Formula; Case; Method; Remark; Shortest bond from adsorbate F to surface Nb [Å]
HF on clean Nb(110); molecular adsorption, coverage 0.81 nm⁻²; rev-vdW-DF2; at best metastable, as a reacted form is lower in r2SCAN+rVV10; 2.43